Si₃₀B₈O₇₂ glass (a borosilicate with cation ratio B:Si = 4:15), reaction Si-O + HCl → Si-Cl + H-O of one molecule with one Si-O bond, at one 1.63 Å bond picked for a low product, with the attacked Si bonded to 4 O, and the leaving O to 1 B and 1 Si at an angle of 137° to the bond by r2SCAN on r2SCAN+rVV10 geometries (remark: barely checked against measurements; the glass is a bond-switching model; probably about 0.2 eV too low, to judge by coupled cluster on molecules) -> barrier height ΔE‡ relative to the infinitely separated molecule and glass 1.41 eV, activation energy Ea from the lowest-energy pre-reaction state at the bond 0.49 eV
hydroxylated m-ZrO₂(1̄11) at a bridging OH coverage of 4.5 nm⁻², surface Zr atom (bonded to 6 O, and to O and C of the adsorbate; 1.3 Å below the adsorbate-free surface's top heavy atom) beside intact adsorbed CO2, coverage 0.75 per nm² by r2SCAN ΔSCF on r2SCAN+rVV10 geometries (remark: its lab check passed, but had no case like this; a bond of the surface opens; less sure for a transition metal in a compound) -> Zr 3d5/2 binding energy shift relative to the substrate peak 0.40 eV, Zr 3d5/2 CLS in the initial-state approximation, relative to the substrate peak 0.27 eV, final-state component of the Zr 3d5/2 CLS (referenced to the substrate line) 0.13 eV
SrTiO₃ in the cubic Pm-3m structure with 6.25% of the Sr atoms replaced by La (1.0×10²¹ cm⁻³), periodic array of neutral dopants, at the undoped r2SCAN lattice, no spin-orbit coupling by DFT (r2SCAN) (remark: not checked against measurements) -> computed band gap of the pristine host 2.279 eV
reaction Ru(dmbd)(CO)3* + O* → Ru(dmbd)(CO)2* + CO2* on Ru(10-15), dmbd: 2,3-dimethylbutadiene by harmonic transition-state theory on rev-vdW-DF2 (remark: this method missed its lab check on barriers; a bond is so stretched that an adsorbate may be little more than its pieces; the barrier may be far too high, as the path may not begin at the reactant's lowest pose; only an estimate, as no saddle converged) -> log10 of the reverse rate coefficient in s⁻¹ per surface site at 300 °C, for unit coverages of the reacting species 0.1
α-AlF3(11-20), reaction Al(NMe2)3* → Al vacancy + Al(NMe2)3(g) at a top Al atom (originally bonded to 5 F), 1.39 nm² cell by RPBE//r2SCAN+rVV10 (remark: not checked against measurements; a state may be metastable) -> etch product desorption energy 0.34 eV
CH₃CH₂OH* dissociation to CH₂CH₂OH* + H* on PF₃/Rh(111) with 3.0 PF₃ species/nm², 1.01 nm² cell by optB88-vdW//rev-vdW-DF2 (remark: the same calculation in rev-vdW-DF2 missed its lab check on clean surfaces' barriers) -> forward activation barrier from the adsorbed reactant 0.74 eV, transition-state energy relative to the separately adsorbed products 0.67 eV, ΔEa,app (covered − clean), with gas-phase reference states -0.17 eV
4H-SiC, P–Cl defect pair (P_C–Cl_C), 4H polytype, charge -1, spin 1/2, on the hexagonal site of C and the quasi-cubic site of C, about C1 symmetry, nucleus: Si with 4 C at 1.88 to 1.89 Å, 2.68 Å from the atom with the most spin by hybrid DFT (HSE06) (remark: probably depends on the cell's size) -> ∫(ρ↑ − ρ↓) dV over the atom's Voronoi cell 0.060 electrons, s-projected spin magnetization within the atom's PAW sphere 0.004 electrons, p-orbital spin population in the atom's PAW sphere 0.004 electrons, d-orbital spin population in the atom's PAW sphere 0.013 electrons
SiO2 on Si0.75Ge0.25(001) strained to Si, Si dangling bond (backed by two Si and one Ge, a centre of the Pb family) near the interface, 0.9 Å into the Si0.75Ge0.25 from interface 1, total charge -1, reaction: Si-H → bare Si + H in a nearby bond by hybrid DFT (HSE06) (remark: one path at one site in one model; the bonds that change differ from those named; this method missed its lab check) -> energy of the transition state relative to the neutral passivated site alone and an electron at the conduction edge of Si0.75Ge0.25 2.69 eV
InGaZnO₄ with an amorphous structure, reaction In-O + NH3 → In-NH2 + H-O of one molecule with one In-O bond, lowest found in a search over such bonds by rev-vdW-DF2 on r2SCAN+rVV10 geometries (remark: the same calculation in r2SCAN+rVV10 missed its lab check on reaction energies; a learned potential made the glass; the search is unsure in glasses with a metal; the attacked bond doesn't fully break; includes a lasting rearrangement of the glass) -> reaction energy relative to the gas-phase molecule and the pristine glass (negative = exothermic) -0.03 eV
an uncharged 180° domain wall in an NbOI2-type monolayer of NbOF2, started between two pairs of chains, two walls per 4 cells by r2SCAN+rVV10 (remark: not checked against measurements; the wall may be at a saddle, and functionals differ widely) -> domain-wall energy per unit length (negative when stripes are favoured) -1.75 meV/Å, wDW from the steepest inter-row gradient 2.8 Å, peak polar displacement between the walls normalised to that of the uniformly polarised layer 1.14
titanium tantalum nitride TiTaN₂ (I4₁/amd), substitutional Sb impurity at the Ta site, an ordered alloy by RPBE on r2SCAN geometries (remark: not checked against measurements) -> heat of solution of antimony (references: bulk Sb and bulk Ta) 5.98 eV
ligand redistribution WOF₄(g) + In(CH₃)₃(g) → WO(CH₃)F₃(g) + In(CH₃)₂F(g) by ωB97X-D3(BJ) -> entropy of the singlet transition state for step 1 of 2 relative to the separated reactants at 298 K and 1 bar -193.9 J/(mol K), vibrational zero-point term in H(TS) − H(separated reactants) for elementary step 1 of 2 along the singlet route 6.6 kJ/mol
Ir(111) surface with a 1/4 ML (2×2) oxygen overlayer in fcc hollow sites, C atom (bonded to 3 H and Si; one of 3 alike) of intact adsorbed SiMe3(OH), coverage 0.98 per nm² by r2SCAN ΔSCF on r2SCAN+rVV10 geometries (remark: not checked against measurements) -> core-level C 1s binding-energy shift (relative to C bonded to 3 H and Si in gaseous SiMe3(OH), after adding the adsorbate-free surface's work function) -0.47 eV, initial-state part of the C 1s shift (relative to C bonded to 3 H and Si in gaseous SiMe3(OH), after adding the adsorbate-free surface's work function) 1.16 eV, final-state (screening) part of the C 1s shift (relative to C bonded to 3 H and Si in gaseous SiMe3(OH), after adding the adsorbate-free surface's work function) -1.63 eV
structurally distorted (100)-oriented cubic TaN with a bare surface, Cl atom (in Cl4MoO; bonded to Mo, and to Ta of the surface; one of 3 alike) of reacted MoOCl4 (split into Cl4Mo (on N and Ta) and O (on Ta)), coverage 0.65 per nm² by r2SCAN ΔSCF on r2SCAN+rVV10 geometries (remark: its lab check passed, but had no case like this; the thin slab distorts; the surface is metastable, as it has a lower form; the slab is probably too thin, so it may be 0.4 eV off; other products may be lower) -> binding energy of the Cl 2p3/2 photoemission line (zero at the Fermi level, calibrated using one measured line) 199.16 eV
monoclinic HfO₂ (P2₁/c), Nb–N defect pair (Nb_Hf–N_O), in its lowest form at each charge by DD-r2SCAN (remark: the pair may not be bound; the supercell may bias an open shell's anisotropy; not checked against measurements) -> lowest principal value of the defect elastic dipole, q = -2, Fermi energy at the valence-band maximum (expansion positive) 3.4 eV, middle eigenvalue of the elastic dipole tensor, charge state -2, EF at the valence band maximum (positive for lattice expansion) 5.2 eV, maximum principal elastic dipole, charge -2, EF − E_VBM = 0 (positive for expansion) 14.8 eV
alpha-quartz SiO₂ (P3₂21), F–S defect pair (Fᵢ–S_O), in its lowest form at each charge by hybrid DFT (HSE06) (remark: not checked against measurements) -> E_f(strained) − E_f(unstrained) for q = +1 at EF = E_VBM, hydrostatic ΔV/V0 = -1.5% 73 meV, E_f(strained) − E_f(unstrained) for q = +1 at EF = E_VBM, hydrostatic ΔV/V0 = +1.5% -60 meV, ΔE_form (-2% biaxial strain, (001) plane, q = +1, EF at VBM) 177 meV, ΔE_form (+2% biaxial strain, (001) plane, q = +1, EF at VBM) -97 meV, formation enthalpy change of the defect in charge state +1 with uniaxial loading along [100] to -1% strain, preferred orientation, Fermi energy at the valence-band edge 20 meV, formation enthalpy change of the defect in charge state +1 with uniaxial loading along [100] to +1% strain, preferred orientation, Fermi energy at the valence-band edge -37 meV
the reaction CH3C(CH)NH2* → CH3C(C)NH2* + H* on Pt(111) by RPBE//rev-vdW-DF2 (remark: not checked against measurements) -> reaction energy relative to isolated adsorbed species, without coadsorbate interactions -0.56 eV
bare bixbyite Sc2O3(111), ligand transfer O* + SF4 → O-SF3* + F*, which hands F to a top Sc atom (originally bonded to 5 O), 1.67 nm² cell by rev-vdW-DF2//r2SCAN+rVV10 (remark: not checked against measurements) -> adsorption energy before reaction (negative if bound) -0.93 eV
16-formula-unit wurtzite ZnO supercell with 1 Be_Zn, stress-free by DFT (LDA) (remark: not checked against measurements; the wurtzite cell's phonons weren't tested) -> energy relative to rock salt -274.1 meV per formula unit
amorphous gallium zinc oxide with an atomic Ga:Zn ratio of 5:1, O atom (neighbours Ga at 1.83 Å (which has 4 O), Ga at 1.89 Å (5 O), Ga at 1.93 Å (3 O); 3.0 Å from the defect) at an O vacancy (charge 0; the missing O was bonded to 3 Ga; nearest metals Ga at 1.5 Å, Ga at 1.6 Å, Ga at 2.3 Å, Ga at 3.4 Å and Ga at 3.4 Å) by r2SCAN with a full core hole (remark: such values missed their lab check; a learned potential made the glass) -> shift in the O K-edge absorption threshold with respect to the same atom without the defect -0.21 eV, centre-of-gravity shift of the O K-edge absorption spectrum with respect to the same atom in the defect-free cell 0.05 eV
Zn₂SnO₄ (P₄₁₂₂) with 12.5% of the Zn sites occupied by Ti (3.1×10²¹ cm⁻³), periodic array of neutral dopants, site beside 6 O, at the undoped r2SCAN lattice, no spin-orbit coupling by LAK on r2SCAN geometries (remark: the same calculation in HSE06 missed its lab check; dopant states pin the Fermi level, so the carrier count is an estimate) -> conductivity effective mass along c (pristine host, rigid-band model, same electron density) 0.547 m_e, optical effective mass perpendicular to the c axis (undoped host, rigid bands, same electron concentration) 0.550 m_e
amorphous Ga2O3, O atom (neighbours Ga at 1.81 Å (which has 4 O), Ga at 1.85 Å (5 O), Ga at 1.96 Å (3 O); 2.5 Å from the defect) at an O vacancy (charge 0; the missing O was bonded to 2 Ga; nearest metals Ga at 1.4 Å, Ga at 1.6 Å, Ga at 2.7 Å, Ga at 3.6 Å and Ga at 3.6 Å) by r2SCAN with half a core hole (remark: such values missed their lab check; a learned potential made the glass) -> shift in the O K-edge absorption threshold with respect to the same atom without the defect -0.24 eV, centre-of-gravity shift of the O K-edge absorption spectrum with respect to the same atom in the defect-free cell -0.14 eV
aqueous cleavage of the Ge-O bond of Ge(OH)3-OSiH3 (a cluster model of SiGe's oxide) by oxalic acid, 3 further explicit waters, etchant at 1 mol/L, associative path by r2SCAN-D4/SMD//B3LYP-D4 (remark: this method missed its lab check; in ωB97M-V/SMD it lies below a neighboring minimum, so is no barrier from that side) -> Gibbs free energy change at 25 °C from the separated reactants to transition state 4 (H-transfer step) -5.3 kJ/mol, G(TS6) − G(separated reactants), H transfer, 25 °C 18.4 kJ/mol
β-Si3N4(0001) with 6.0 OH and 6.0 NH per nm², ordered monolayer of the silanetriol C7H10O3Si (O-H* + R-Si(OH)3 → O-Si(OH)2R* + H2O, R = benzyl), 4 molecules per nm², 2 per cell by rev-vdW-DF2 (remark: this kind of calculation missed its lab check; the silanes aren't cross-linked) -> monolayer thickness d between the uppermost atoms of the uncoated substrate and of the molecules, neglecting H 6.7 Å